DFT results

crystal & space group & case & method & remark & magnetic moment per atom [μB per atom] \\
\hline
Mn2FeIr2CoAl2 & P-4m2 & - & DFT-HSE06 & - & 1.50 \\
NiCo3Al2 & No. 123 & - & DFT-r2SCAN & - & 0.46 \\
Ta8MnFeP2 & No. 83 & superlattice with 2/2 periodicity & DFT-r2SCAN & - & 0.18 \\
CrFePt2 & Pmm2 & - & BEEF-vdW & not the ground state & 1.73 \\
Ta2WFe & No. 123 & - & DFT-r2SCAN & - & 0.25 \\
Na2ZnFeF6 & No. 38 & superlattice with 2/2 periodicity & DFT-r2SCAN & - & 0.40 \\
Mn4Fe2AlGa & No. 47 & superlattice with 1/1 periodicity & AM05 & - & 1.39 \\
ScTiGa & No. 129 & - & AM05 & doubtful: the run may have ended in a false, metastable or unconverged electronic or spin state & 0.00 \\
NbVTe4 & No. 164 & superlattice with 1/1 periodicity & LDA (VWN) & - & 0.12 \\
CsGdSeS & No. 13 & superlattice with 2/2 periodicity & DFT-r2SCAN & - & 1.75 \\
L12 TmAl3 & - & - & DFT-HSE06 & - & 0.26 \\
TaAuCoCd & I-4m2 & - & DFT-r2SCAN & - & 0.33 \\
TaRuCoAl & No. 216 & - & DFT-r2SCAN & - & 0.25 \\
UCuSn & P63/mmc & - & DFT-HSE06 & - & 0.95 \\
Nd2MnReGe2 & No. 115 & superlattice with 1/1 periodicity & DFT-r2SCAN & doubtful: the cell isn't fully relaxed & 1.88 \\
GdLuO3 & P3m1 & 1 + 1 superlattice & r²SCANh & - & 1.40 \\
Ba2Co3Rh3Pb4 & No. 191 & superlattice with 2/2 periodicity & DFT-HSE06 & - & 0.53 \\
MnPtNi6 & No. 123 & superlattice with 2/2 periodicity & OFR2 & - & 0.95 \\
Ta2Nb2Mn3Fe & No. 25 & superlattice with 2/2 periodicity & SCAN+rVV10 & - & 0.14 \\
FePd2Cu & No. 123 & - & v2-sregTM & - & 0.88 \\
LaCoSiP & P4/nmm & - & DFT-HSE06 & doubtful: the cells may be in different spin or electronic states, so their differences needn't come from the stated change & 0.13 \\
Fe2CoNi2Ir7 & Cmm2 & 2 + 2 superlattice & DFT-PBEsol & - & 0.42 \\
NaFeF3 & No. 63 & - & WC & - & 0.80 \\
ReWTe4 & No. 187 & superlattice with 1/1 periodicity & DFT-r2SCAN & - & 0.15 \\
NdMnGe & No. 129 & - & DFT-PBEsol & not the ground state & 1.82 \\
Co4PtNi & No. 191 & - & DFT-r2SCAN & - & 1.50 \\
PuRh3B2 & No. 191 & - & DFT-r2SCAN & - & 0.92 \\
Mn5Co & No. 65 & - & DFT-PBEsol & doubtful & 0.01 \\
Sr2MnZnO2S2 & No. 156 & - & N12-SX & - & 0.62 \\
Gd2SbO2 & No. 139 & - & DFT-HSE06 & - & 2.80 \\
Ir2Co3 & No. 139 & - & vdW-DF-cx & - & 0.65 \\
NbFeCo4 & No. 216 & - & DFT-r2SCAN & - & 1.36 \\